Calculated properties

| crystal | symmetry | case | functional | net magnetic moment μ [μ_B/atom] |
|---|---|---|---|---|
| chromium nickel selenide CrNiSe2 | P-3m1, No. 164 | -0.8% [1-100] uniaxial strain | HSEsol | 0.50 |
| rubidium cobalt iron oxide Rb5Co2FeO6 | I-42d, No. 122 | - | PBE+U | 0.07 |